B3LYP-D4/C-PCM with no outer waters run on [Sn(C6H4O2)2]²⁻(aq), distorted seesaw, singlet, ligand bound by 4 phenolic O; ligand, in any protonation state: catecholate finished: shortest bond length from Sn to the ligand's phenolic O = 2.180 Å, longest bond length from Sn to the ligand's phenolic O = 2.305 Å